1. TaTi2SiC4 [P3m1], -1.6% uniaxial strain along [0001]: MACE-MPA-0 (machine-learned potential) (remark: without LO-TO splitting) highest-frequency Γ mode without LO–TO splitting 596 cm⁻¹
2. Cd2YAsO6 [R3]: r²SCAN (remark: without LO-TO splitting) highest-frequency Γ mode without LO–TO splitting 739 cm⁻¹
3. ScRhNiCd [F-43m]: HSE06 (remark: without LO-TO splitting) highest-frequency Γ mode without LO–TO splitting 222 cm⁻¹
4. Rb2AuCuSe2 [C2/m], +2% uniaxial strain along [100]: PBEsol (remark: without LO-TO splitting) highest-frequency Γ mode without LO–TO splitting 313 cm⁻¹
5. Ba3ZnO [Pm-3m]: AM05 (remark: without LO-TO splitting) highest-frequency Γ mode without LO–TO splitting 141 cm⁻¹
6. CaY2Al9 [R-3m]: PBEsol (remark: without LO-TO splitting) highest-frequency Γ mode without LO–TO splitting 383 cm⁻¹
7. LiSO3F [C2/m]: HSE06+D3(BJ) (remark: without LO-TO splitting) highest-frequency Γ mode without LO–TO splitting 1370 cm⁻¹
8. Ta2CrFe [Fm-3m], +3% biaxial strain in the (001) plane, other dimensions held: PBEsol (remark: without LO-TO splitting) highest-frequency Γ mode without LO–TO splitting 279 cm⁻¹
9. SrTiF6 [R-3m]: r²SCAN (remark: without LO-TO splitting) highest-frequency Γ mode without LO–TO splitting 633 cm⁻¹
10. CsNaHgO2 [I4mm]: SevenNet-l3i5+D3(BJ) (machine-learned potential) (remark: without LO-TO splitting) highest-frequency Γ mode without LO–TO splitting 628 cm⁻¹
11. MgPb3Sn2Te6 [P3m1]: PET-OMAD-S (machine-learned potential) (remark: without LO-TO splitting) highest-frequency Γ mode without LO–TO splitting 201 cm⁻¹
12. Mg2ScSn [P4/mmm], at 4 GPa: HSE06 (remark: without LO-TO splitting) highest-frequency Γ mode without LO–TO splitting 298 cm⁻¹